Formula  Space group  Case  Method  Vacuum work function [eV]
CeRu4Sb12 (110) surface  Im-3, #204  -  DFT (PBEsol)  4.35
chrome carbide (Cr3C2)  Cmcm, #63  (130) surface  r2SCAN meta-GGA  4.64
BaWO3 (211) surface  Pm-3m, #221  -  r2SCAN+rVV10  3.43
LaIn2 (112) surface  Imma, #74  -  r2SCAN meta-GGA  3.62
Sc3Ni2 (100) surface  P4/mbm, #127  no spin  r2SCAN meta-GGA  3.28
Fe2ReAl (101) surface  P4/mmm, #123  -  r2SCAN meta-GGA  4.36
Pd16B3  C2/c  (40-1) surface  RPBE  4.85
As2Se6S (310) surface  C2/m, #12  -  r2SCAN+D4  5.42
Y4Ga2O (112) surface  I4/mmm, #139  -  r2SCAN meta-GGA  3.80
Ta3Co (210) surface  Pm-3n, #223  -  r2SCAN meta-GGA  4.27
Hf2Pt3  I4/mmm  (116) surface  r2SCAN+rVV10  3.90
Hf5Ga3 (10-11) surface  P63/mcm, #193  -  r2SCAN meta-GGA  3.65